Calculated properties

MoW$_3$Se$_{12}$ (space group P4/mmm) by PET-MAD-S 1.6 (machine-learned potential) -> min. optical phonon freq. at Γ (imag. as negative) -69.55 cm⁻¹
Mo$_2$YRbO$_6$ (space group P4/mmm) by PET-OMat-S (machine-learned potential) -> min. optical phonon freq. at Γ (imag. as negative) -118.8 cm⁻¹
Al$_2$InP$_2$As (space group P3m1) by PET-OMat-S (machine-learned potential) -> min. optical phonon freq. at Γ (imag. as negative) 54.14 cm⁻¹
Ga$_2$YN$_3$ (space group P$\bar{3}$m1) by GGA-PBE -> min. optical phonon freq. at Γ (imag. as negative) -161.3 cm⁻¹
α-Bi by GGA-PBEsol -> min. optical phonon freq. at Γ (imag. as negative) 65.24 cm⁻¹
rutile TiO2 (space group P42/mnm), +3% biaxial strain in the (100) plane by GGA-PBE -> min. optical phonon freq. at Γ (imag. as negative) -187.9 cm⁻¹
PbCl$_2$, 2D form by GGA-PBE -> min. optical phonon freq. at Γ (imag. as negative) 77.14 cm⁻¹
ZnMgSe$_2$ (space group R3m) by GGA-PBE -> min. optical phonon freq. at Γ (imag. as negative) 50.91 cm⁻¹